| Compound | Space group | Case | Method | Result |
|---|---|---|---|---|
| Ba4TeI4 | No. 12 | (010)-oriented surface, 9.7 Å slab | PBEsol | work function 2.30 eV |
| Ti2NbTa2C5 | R-3m | Mg substituting for Ti, 1 in 8 | PBEsol | substitution energy 3.61 eV |
| Te | No. 221 | - | r2SCAN | density of states within about 0.4 eV of the Fermi level 0.570 states/eV per atom |
| ordered Sr0.25Ca0.75Mg | No. 123 | neutral Ca-on-Sr antisite, 32-site supercell | PBEsol | density of states within about 0.4 eV of the Fermi level 0.857 states/eV per atom |
| Nb | - | (111) surface slab, thickness of about 11 Å, with substitution of the outermost Nb by Ti | rev-vdW-DF2 | work function 3.94 eV |
| MnFeSi2 | No. 4 | (100)-oriented surface, 13.3 Å slab | PBEsol | surface energy 2.53 J/m² |
| Al2Si2P3Br3 | No. 157 | two-dimensional (2D) nanosheet, layer count 2 | mTASK | computed smallest direct gap 3.411 eV |
| Y6CuSe3S2 | C2/m | C substituting for S, 1 in 8 | r2SCAN | density of states within about 0.4 eV of the Fermi level 0.401 states/eV per atom |
| Mg3ZnCd2Se3Te3 | No. 8 | - | PBEsol+D3 | electron effective mass 0.13 electron masses |
| MnFeGe | No. 59 | Al-on-Fe substitution, 1 out of 8 | PBEsol+DMFT | largest lasting moment of a d shell in the paramagnet 3.088 μB; largest instantaneous moment of a d shell 3.340 μB |
| CaMgLaAg | No. 99 | neutral missing La atom, 32-site supercell | r2SCAN | density of states within about 0.4 eV of the Fermi level 0.797 states/eV per atom |
| MgTiSiO5 | No. 1 | - | PBEsol | lattice constant a 5.156 Å; lattice constant b 5.391 Å; lattice constant c 6.961 Å |